1. beta-Ga2O3 (C2/m), Li-on-Ga substitution paired with an O-site vacancy, charge +1, spin 1/2, on the Ga site with 4 O at a mean 1.84 Å and the O site with 3 Ga at a mean 1.91 Å, about C1 symmetry, nucleus: Ga with 4 O at 1.83 to 1.89 Å, 1.89 Å from the atom with the most spin: DD-PBE0 on HSE06 geometries (remark: the isotropic part lacks core polarization) A_iso(⁶⁹Ga) -75.7 MHz, ⁶⁹Ga anisotropic hyperfine parameter b (A∥ = a + 2b) 1.37 MHz
2. reaction SiIN(C(CH3)(NCH3))(CH3)* → Me-amd* + SiI* on Sc/Si-terminated ScSi(010) (axes c < a < b), Me-amd: N,N'-dimethylacetamidinate: harmonic transition-state theory on rev-vdW-DF2 (remark: this method missed its lab check on barriers; the path may rise further; the barrier may be far too high, as the path may not begin at the reactant's lowest pose; only an estimate, as no saddle converged; further bonds break past the saddle) log10 of the forward rate constant in s⁻¹ at 200 °C 0.7, log10 of the forward rate constant in s⁻¹ at 300 °C 2.7, log10 of the forward rate constant in s⁻¹ at 400 °C 4.2, 300 °C reverse rate constant per site at unit coverages, log10(k/s⁻¹) -10.1
3. monoclinic HfO2 (P2_1/c), Mg-on-Hf substitution paired with a Li interstitial, charge 0, spin 1/2, about C1 symmetry, nucleus: Hf with 7 O at 2.08 to 2.25 Å, 2.25 Å from the atom with the most spin: HSE06 (remark: this charge is never the stable one; the isotropic part lacks core polarization) smallest-magnitude principal value of the ¹⁷⁷Hf hyperfine tensor -13.2 MHz, principal component of A(¹⁷⁷Hf) with the second-largest magnitude -14.1 MHz, ¹⁷⁷Hf A-tensor eigenvalue of largest magnitude -15.7 MHz
4. O2Si (P3_121), mode I cleavage on (01-11), α-quartz type, cleaved between atomic layers 0.94 Å apart, both surfaces O-terminated: r2SCAN (remark: the indices depend on the axes' setting, which may be turned 180° about c from the usual one) areal density of broken bonds 5.9 per nm², longitudinal modulus along the plane normal 132 GPa
5. c-BN, interstitial Al diffusion, path: the lowest for long-range travel, charge +3: PBEsol (remark: not checked against measurements) migration barrier 2.51 eV, ΔVm (> 0 if the migration barrier rises under compression) 1.4 Å³, dE_m/dε for in-plane biaxial strain, (001) plane (ε > 0 in tension) -52 meV/%, lowest (signed) strain coefficient of the migration energy among orientations, under uniaxial tension along [110] -140 meV/%, largest (most positive) strain coefficient of the migration energy among orientations, under uniaxial tension along [110] 87 meV/%
6. a-InGaZnO (In:Ga:Zn = 1:4:1), O atom (bonded to 1 In, 1 Ga and 1 Zn at 1.83 to 2.05 Å), no defects, quench #8: r2SCAN with semicore states (remark: such values missed their lab check; a learned potential made the glass) ¹⁷O QCC (C_Q) 4.90 MHz
7. InGaZnO4 glass, reaction Ga-O + H2O → Ga-OH + H-O of one molecule with one Ga-O bond, in the product, for one typical 1.84 Å Ga–O bond, with the attacked Ga bonded to 4 O and the leaving O to 2 Ga and 1 Zn at 118° and 122° to the bond: r2SCAN+rVV10 (remark: a learned potential made the glass; other bonds change too; the attacked bond doesn't fully break) q_Bader(attacked Ga) 1.90 e, net atomic charge of the leaving O from Bader analysis -1.30 e, Bader charge on the O atom of the molecule -1.32 e, Bader charge q(H) of the transferred atom 0.64 e
8. interstitial H in amorphous In2O3 (in cells of 150 atoms), realization no. 2 of the 150-atom cell: HSE06 (relaxed in HSE06) + transition-state theory with r2SCAN prefactors (remark: a learned potential made the glass; the activation energy is too high, to judge by measurements on In-Ga-Zn oxides) activation energy of the defect's diffusivity at charge +1, 100 to 400 °C 1.41 eV, log10 D0 (cm²/s), q = +1, 100–400 °C -1.5
9. β-ZrF4(100) with one extra ZrF4 unit, reaction Zr(tfac)3* + F* → ZrF(tfac)3(g) (tfac = trifluoroacetylacetonate) at the added Zr atom (originally bonded to 6 F), 1.54 nm² surface cell: r2SCAN+rVV10 (remark: not checked against measurements; crowded by its periodic images) ΔE_des of the etch product 3.00 eV
10. indium zinc oxide (amorphous, 1 In per 3 Zn), O atom (bonded to 1 In and 3 Zn; 3.54 Å from the defect) at interstitial H (charge +1; as a hydroxyl; nearest metals Zn at 2.3 Å, In at 2.5 Å, In at 2.5 Å, In at 2.7 Å and In at 2.8 Å): HSE06 on r2SCAN geometries (remark: such values missed their lab check; a learned potential made the glass) ¹⁷O QCC (C_Q) -2.19 MHz
11. diffusion of the interstitial O along the coincidence interface of Al3Sc(111) with N-terminated WC-type TaN(0001), 1:4 coincidence cell, rotation angle 0°, TaN strained by -1.6% and -1.6%: PBEsol (remark: the same calculation in r2SCAN missed its lab check; an idealized interface) migration energy barrier in the [10-1] direction 1.07 eV, migration energy barrier in the [-12-1] direction 1.07 eV, minimum migration barrier over directions, relative to the bulk value 0.64 eV, migration barrier in the easiest direction minus the bulk's, plus the segregation energy -0.40 eV
12. amorphous Ga-Zn oxide (Ga:Zn = 1:5), Zn atom (bonded to 4 O at 1.92 to 2.08 Å) (the higher in coupling of 2 such), defect-free, quenched sample 4: LAK on r2SCAN geometries (remark: such values missed their lab check; a learned potential made the glass) C_Q(⁶⁷Zn) 26.0 MHz
13. reactant complex of the gas-phase protolysis Ta((CH3)3CN)(N(CH3)2)3 + N2H4 → Ta((CH3)3CN)(N(CH3)2)2(NH2NH) + HN(CH3)2, singlet spin state: ωB97X-D3(BJ) distance between the H and N atoms that become bonded in the reaction 2.14 Å, MBO(H–N) for the bond formed during the reaction 0.02
14. O-enriched TiN(001)/monoclinic ZrO2(010)/TiN(001) heterostructure (O excess of 5.5 nm⁻²), N atom (bonded to 6 Ti at 2.04 to 2.26 Å; 2.0 Å from the defect's centre; 4.3 Å into the electrode from the electrode's other outer plane) at interstitial H (3.3 Å into the electrode from the electrode's outer plane) in a stack: r2SCAN (remark: one small model of the interface; a lower structure may be missing) net atomic charge of N from Bader analysis of the ground state -1.77 e
15. F-43m GaSb host with silicon incorporated at 3.12% of the antimony lattice positions (5.5×10²⁰ cm⁻³), periodically arranged neutral impurities, cell dimensions from r2SCAN+rVV10 for the undoped crystal, no spin-orbit interaction: LAK on r2SCAN geometries (remark: not checked against measurements) number of delocalised holes introduced per dopant 1
16. substitutionally Cl-doped HfS2 (P-3m1, 5.56% of S sites, 1.7×10²¹ cm⁻³), layered bulk crystal, periodic neutral dopants, pristine r2SCAN+rVV10 cell, no SOC: TASK on r2SCAN+rVV10 geometries (remark: not checked against measurements) v_doped/v_undoped (band velocity at the Fermi surface, supercell folding corrected) 0.93, spectral weight of the unfolded band at the Fermi surface 96 %, Cl character of the band at the Fermi surface 0.8 %, projected weight of the undoped band on the atom to be replaced, at the Fermi surface 1.4 %
17. wurtzite GaN (P6_3mc), Al-on-Ga substitution paired with a Mn-on-Ga substitution, charge state +1, total spin 3/2, approximate point group C1: DD-PBE0 on HSE06 geometries combined contribution of all aluminum atoms to the net spin magnetisation 0.01 electrons, combined contribution of all gallium atoms to the net spin magnetisation 0.10 electrons, combined contribution of all manganese atoms to the net spin magnetisation 3.00 electrons, combined contribution of all nitrogen atoms to the net spin magnetisation -0.11 electrons
18. bulk solid SrF2 (Fm-3m), etch reaction SrF2(s) + 2 HNMe2(g) → Sr(NMe2)2(g) + 2 HF(g): RPBE//r2SCAN+rVV10 (remark: only r2SCAN+rVV10 has a lab check's verdict) overall reaction energy per atom removed 6.70 eV
19. gaseous dimethyl sulfide (Me2S), C atom (bonded to 3 H and S; one of 2 alike), isolated-molecule calculation: CCSD(T) with a fixed core hole on r2SCAN+rVV10 geometries XPS chemical shift of C 1s vs. C bonded to 4 H in CH4(g) 0.34 eV
20. Mo substituted at Al sites of the NiAl/bcc Ta (110)/(110) coincidence interface, Γ = 1/0.70 atoms/nm², 2:3 interface supercell, twisted by 0°, Ta lattice strained 0.1% and 0.1%: PBEsol (remark: the same calculation in r2SCAN missed its lab check; an idealized interface, with no sites tried inside the Ta; the conductor would break within itself first) Rice-Wang change in cleavage work per impurity atom (negative when embrittling), impurity left on the NiAl side of the cleaved interface 0.37 eV
21. clean Ge(100)-p(2×2) with buckled dimers, band of the Ge-Cl stretch of Cl bonded to Ge (one mode per cell) at the reacting site before the step MoO2Cl* → MoO2* + Cl* (earlier: MoO2Cl2 dissociates at its bond to Cl), cell area 1.3 nm²: PBEsol bond length averaged over the stretching bonds 2.196 Å
22. indium zinc oxide (amorphous, 1 In per 1 Zn), Zn atom (neighbours O at 1.95, 2.02 and 2.02 Å; H at 1.60 Å; nearest metal Zn at 2.77 Å; 1.6 Å from the defect) at an O vacancy holding one H (charge +1; as H on metal; the missing O was bonded to 1 In and 2 Zn; nearest metals Zn at 1.8 Å, Zn at 1.9 Å, In at 2.4 Å, In at 3.4 Å and Zn at 3.5 Å): HSE06 on r2SCAN geometries (remark: such values missed their lab check; a learned potential made the glass) C_Q(⁶⁷Zn) -18.2 MHz, asymmetry parameter η of the electric field gradient tensor 0.14
23. NbAl3 (I4/mmm), He migration by the interstitial mechanism, in the fastest direction, within the (001) plane, under 1 bar of He, as if the solution stayed dilute and no compound formed: r2SCAN + harmonic transition-state theory (remark: not checked against measurements; one hop wasn't confirmed by a DFT saddle, so a barrier may be higher) log₁₀[Φ/(atoms m⁻¹ s⁻¹)] at 100 °C -48.4, log₁₀[Φ/(atoms m⁻¹ s⁻¹)] at 400 °C -19.5, log₁₀[Φ/(atoms m⁻¹ s⁻¹)] at 800 °C -6.1
24. indium gallium oxide (amorphous, 1 In per 5 Ga), Ga atom (bonded to 5 O; 3.53 Å from the defect) at an O vacancy (charge 0; the missing O was bonded to 1 In and 2 Ga; nearest metals In at 1.8 Å, Ga at 1.8 Å, Ga at 3.0 Å, Ga at 3.1 Å and Ga at 3.5 Å): r2SCAN (remark: not checked against measurements; a learned potential made the glass; with the core hole its sign may differ) initial-state Ga 1s core-level shift (CLS) from the mean Ga binding energy in the defect-free film -0.13 eV, initial-state ΔBE(Ga 1s) vs. the same atom without the defect -0.03 eV
25. the reaction Al(CH3)3* → Al(CH3)2* + CH3* on Ru(10-15) precovered with 5.9 Al per nm², 1.35 nm² cell: harmonic transition-state theory on RPBE//rev-vdW-DF2 (remark: no saddle, as the path falls straight to the products; may be too fast, as any rise to the separated fragments isn't counted; further bonds break past the saddle) base-10 logarithm of the reactive sticking coefficient at 300 °C -1.0
26. 4H-SiC(000-1), with one H on each top C atom, etch step (*Si)3CH + O(g) → (*Si)3C• + OH(g) (O• taking H), 0.98 nm² cell: rev-vdW-DF2//r2SCAN+rVV10 (remark: not checked against measurements; its electronic state is in doubt; on the hexagonally stacked one of this polytype's two terraces) energy of the adsorbed product state with respect to the separated reactants -0.99 eV, desorption energy of the volatile product 0.65 eV
27. 2H-S2W (P6_3/mmc), W-site vacancy paired with a H interstitial, 2H polytype, at the measured lattice, charge 0, Cs symmetry, local vibrational mode: the 2nd highest of 3, a bend or wag of H across its bond to S: r2SCAN vibrational frequency in the harmonic approximation 711 cm⁻¹, harmonic LVM frequency ω after D-for-H substitution at the defect 514 cm⁻¹, harmonic frequency with ³⁴S substituted for ³²S at a site 1.35 Å from the defect's H 711 cm⁻¹
28. diffusion of the pair of substitutional Cl and a vacancy on Si sites along the (011) twin boundary in C54 TiSi2, with a the shortest axis and c the longest: RPBE (remark: not checked against measurements) defect segregation energy with respect to bulk TiSi2 (negative = bound) -1.07 eV
29. threefold-coordinated Ge atom bonded to two Ge and one O, close to the SiO2/Ge(001) interface, 0.6 Å into the Ge from interface 1, total charge 0, reaction: Ge• + HCl → Ge-Cl + H: r2SCAN+rVV10 (remark: one path at one site in one model; an end point may not be fully relaxed; may include a change elsewhere in the stack; not checked against measurements) reaction energy from isolated reactants to isolated products 1.53 eV
30. BAs (F-43m), interstitial O at the As core of the 90° Shockley partial, Burgers vector 1/6⟨112⟩, line along ⟨110⟩, glide plane (111), core structure: glide set, with the double-period reconstruction, one defect per 13.5 Å of line: HSE06 on r2SCAN geometries (remark: the same calculation in r2SCAN missed its lab check in Si; the clean core has a lower form, which was corrected for; the core shifts or is rebuilt, so it depends on the defects' spacing) binding energy to the dislocation in charge state 0 (positive = attractive) 2.17 eV
31. interstitial hydrogen close to the interface between SiO2 and GaN(1-100), 5.3 Å deep on the GaN side of interface 1, q = +1 bonds to 1 N, q = -1 bonds to 3 Ga: HSE06 (remark: one site in one model; its depth differs with its charge) net spin magnetic moment in charge state +1 0.00 Bohr magnetons, shortest bond length of the H atom, to N, charge state +1 1.006 Å, IAO atomic charge of H for the defect in charge state +1 0.24 e
32. zinc-blende TeZn, B-on-Te substitution: HSE06 (remark: spin-orbit coupling matters here, and is left out) (0/-) acceptor level above the valence band 0.66 eV, (0/-) acceptor level below the conduction band 1.66 eV